Computed values

We ran HSE06 on O on P's site in zinc-blende GaP (F-43m) (in its lowest form at each charge) (remark: a charge isn't stable at this strain; not checked against measurements) and found that its change in formation energy at -2% biaxial strain in the (001) plane in the most favourable orientation (charge 0) is -200 meV and its change in formation energy at +2% biaxial strain in the (001) plane in the most favourable orientation (charge 0) is 128 meV.

When a pair made of a substitutional indium impurity and a native silicon interstitial in diamond cubic elemental silicon (Fd-3m, No. 227) (in its lowest form at each charge) is calculated with HSE06 (remark: a charge isn't stable at this strain), the change in formation energy at -2% biaxial strain in the (001) plane in the most favourable orientation (charge 0) is 252 meV, the change in formation energy at +2% biaxial strain in the (001) plane in the most favourable orientation (charge 0) is -362 meV and the change in formation energy at +1% strain under uniaxial stress along [110] in the most favourable orientation (charge 0) is -109 meV.